DFT results

Formula & System & Theory & Remark & Result \\
\hline
amorphous In-Ga-Zn oxide (In:Ga:Zn = 1:3:2) & Zn atom (bonded to 5 O; 3.92 Å from the defect) at an O vacancy holding one H (charge +1; as H on metal; the missing O was bonded to 2 In, 1 Ga and 1 Zn; nearest metals Ga at 1.7 Å, In at 2.1 Å, In at 2.6 Å, Zn at 2.6 Å and Ga at 3.7 Å) & LAK on r2SCAN geometries & such values missed their lab check; a learned potential made the glass & ⁶⁷Zn NMR quadrupolar coupling parameter C_Q 11.3 MHz \\
Si-site Mo at the commensurate MoSi$_{2}$(110)/TaN(0001) heterointerface, with tetragonal MoSi$_{2}$ and N-terminated TaN of WC type & substituting for Si 0.3 Å from the interface plane, towards the TaN, one antisite atom per 0.71 nm², matched at 4:9 surface cells, rotated by 0.1°, TaN strained by 2.8% and 2.5% & r2SCAN & not checked against measurements; an idealized interface, with no sites tried inside the TaN; the antisite atom relaxes over 1 Å off that site & E$_{seg}$ relative to a substitutional site in bulk MoSi$_{2}$ (negative if bound) -2.61 eV \\
bond-cleaving attack of water, assisted by H$_{3}$PO$_{4}$, on the Si–O bond of the SiON cluster model Si(NH$_{2}$)$_{3}$-OSiH$_{3}$ in the aqueous phase & 3 further explicit waters, etchant at 1 mol/L, associative path & ωB97M-V/C-PCM//B3LYP-D4 & this method missed its lab check; in ωB97M-V/SMD it lies below a neighboring minimum, so is no barrier from that side & free energy at 25 °C of the third activated complex (2 hydrogen transfers) with the separated reactants taken as zero 20.6 kJ mol⁻¹; G(TS4) − G(separated reactants) for H transfer at 25 °C -24.7 kJ mol⁻¹ \\
amorphous Ta$_{2}$O$_{5}$ with 4.7 OH/nm² & reaction O-H* + HfCp2Cl2 → O-Hf(C5H5)2Cl* + HCl (HfCp2Cl2 = dichlorobis(cyclopentadienyl)hafnium), 1.27 nm² cell, gas at 10 Pa & transition-state theory on r2SCAN+rVV10 & this method missed its lab check on sticking probabilities; one patch of a glass that a learned potential made; the slab has a lower form; with estimated vibrations & log10 of net reaction events per site per second at 150 °C, disregarding competing reactions 3.9; log10 of net reaction events per site per second at 250 °C, disregarding competing reactions 4.0; log10 of net reaction events per site per second at 350 °C, disregarding competing reactions 3.3; log10 of net reaction events per site per second at 450 °C, disregarding competing reactions 2.5 \\